Simulation summary

Calculations on a Br_i^{0} center in orthorhombic SbSBr (space group #62) (24-atom cell) with PBE+D3(BJ) yield a displacement d_max of the most displaced host atom of 0.890 angstrom. With LDA, we obtain for hexagonal tungsten molybdenum nitride (WMoN2) (space group #194) an E_f of -0.7 eV atom⁻¹. Calculations on a hexagonal GeO2(0001) slab (7.6 Å film) with revTPSS yield a calculated smallest valence-to-conduction band gap at the same k-point of 3.088 eV. As measured, bulk GeO2 (hexagonal, quartz type, P3121) has a band gap of 6.6 eV. Calculations on a Mo_Nb center in sulvanite Cu3NbSe4 (space group #215) (1 in 4) with PBEsol yield a net magnetic moment of the simulation cell (spin only) of 0.998 μB and a maximum spin magnetic moment on a single atom of 0.527 μB. Calculations on a hexagonal intermetallic La3Y(0001) slab (space group #194) (9.0 Å film) with PBE yield a D(E) averaged from about 0.2 eV below to about 0.2 eV above E_F of 2.502 states/eV per atom. Calculations on the (11-20) surface of Al5P2As3 (space group R3m) (8.0 Å film) with HSE03 yield a calculated electronic band gap of 1.7 eV. With LDA, we obtain for a Br_Te center (site 1 of 2) in trigonal Zr2SSeTe2 (space group #156) (1 in 8) (remark: doubtful: it includes the strain energy of another functional's geometry) a ΔE_sub of -1.5 eV. With PBE, we obtain for rhombohedral intermetallic Li4La2TlIn (space group #166) a unit-cell edge length a of 5.040 angstrom and a c of 24.70 angstrom. With SevenNet-l3i5 (machine-learned potential), we obtain for cubic tin silicide (Sn3Si5) (space group #215) an E_f of 0.2 eV atom⁻¹. With PBEsol, we obtain for orthorhombic manganese cobalt oxide (Mn2CoO3) (space group #71) a calculated electronic band gap of 0.0 eV. With PBE, we obtain for the (100) surface plane of monoclinic niobium arsenide (NbAs2) (space group #12) (8.1 Å film) a D(E) averaged from about 0.2 eV below to about 0.2 eV above E_F of 0.470 states/eV per atom. Calculations on monoclinic SiGeAs2O (space group #4) with MACE-MPA-0 (machine-learned potential) yield a volume per atom of 22 Å³ per atom.